First-principles data

Within PBE, Ni3 Pd1 Si4 (Pm, no. 6) is found to have a formation energy of -0.49 eV/atom.

Within PBE+D3(BJ), MoSSe (Pm) is found to have a lattice constant a of 5.555 Å, a lattice constant b of 3.211 Å, a lattice constant c of 12.43 Å, a density of 6.200 g/cm³, a mean distance to the nearest neighbour of 2.442 Å and a β of the conventional cell of 90.00 °.

A (010) slab of As4 Ca4 Ga1 Li1 (Cm, no. 8) (4.2 Å thick film) was studied in PBE+D3(BJ) (remark: doubtful: it includes the strain energy of another functional's geometry), where its surface energy equals 0.89 J/m2.

Within HSE06, the (100) surface of Mg2SnO4 (Pbam) (13.0 Å film) is found to have a calculated band gap of 3.20 eV.